Calculated properties

Crystal	Space group	Method	Remark	Formation energy from the elements [eV per atom]
Cl1 P1 Se1	P2_1/m, monoclinic	RPA@r2SCAN	doubtful: it includes the strain energy of another functional's geometry	-0.16
As1 K1 Na1 Rb1	P6_3mc, hexagonal	r2SCAN meta-GGA	-	-0.49
Ag1 Ba2 N1	R3m, rhombohedral	DFT (PBEsol)	-	-0.34
Fr1 In1 Te2	P6_3/mmc, hexagonal	MS0	-	-0.60